First-principles data

At the HSE06-D3(BJ)//r2SCAN+rVV10 with a ωB97M-V cluster correction level, the etch step (*Si)(*SiH)SiF2 + HF(g) + NH3(g) → (*Si)SiF3 + *SiH2 + NH3(g) (HF breaking the Si-Si chain bond, with NH3 as the proton's relay; once the site has reacted with 1 HF) on H-covered Si(110) with one adatom bound to each topmost Si (1.25 nm² supercell) (remark: r2SCAN+rVV10 missed its lab check on barriers) shows an activation barrier (from an intermediate) of 0.82 eV, a transition-state energy relative to the separated reactants of 0.03 eV, a reverse activation energy relative to the adsorbed products of 1.23 eV and an overall energy barrier (largest increase from any state to a subsequent one, including desorption) of 0.90 eV.